Computed values

compound & symmetry & method & remark & reciprocal of the direction-averaged inverse hole effective mass [m₀] \\
\hline
LiNa3O2 & P-4m2 & GGA-PBEsol & doubtful & 1.459 \\